Simulation summary

NbLiO3 in #161, LiNbO3-type crystal, 1D strain normal to (0001), transverse cell dimensions held constant by r2SCAN (remark: on a k-mesh that may miss the band edges; past the first instability in r2SCAN) => calculated band gap at 12% tensile strain 4.06 eV, calculated band gap at 15% tensile strain 4.08 eV, calculated band gap at 16.5% tensile strain 4.12 eV, calculated band gap at 18% tensile strain 4.15 eV, calculated band gap at 21% tensile strain 4.21 eV
bare Cu(111) slab, reaction 2 C6H5S* → (C6H5S)2 at a full inhibitor layer of benzenethiol (bound by PhSH → C6H5S* + ½ H2; 5.4 per nm²), 1.48 nm² periodic slab model by r2SCAN+rVV10 (remark: this method missed its lab check on layers' densities and losses; from a constrained structure, not a true saddle) => activation energy 1.97 eV
isolated neutral Nb–Hg atom pair, state: lowest found, energy reference: free atoms by scalar-relativistic PBE0 (remark: not checked against measurements) => E_int at R = 1.4 Å 49.70 eV, E_int at R = 1.5 Å 33.55 eV, E_int at R = 1.6 Å 22.71 eV, E_int at R = 1.8 Å 10.28 eV, E_int at R = 2 Å 4.382 eV, E_int at R = 2.2 Å 1.605 eV
gas-phase reaction Al(iPr-amd)I2 → AlHI2 + CH3CH(CH3)NC(CH3)NC(CH3)CH3, iPr-amd: N,N'-diisopropylacetamidinate by ωB97M(2)//PBE0-D3(BJ) (remark: the same calculation in ωB97M-V missed its lab check on main-group barriers; the saddle lies below the separated products; a bond opens before this saddle, over an unknown barrier) => ΔH‡_298 (single step) 191.1 kJ/mol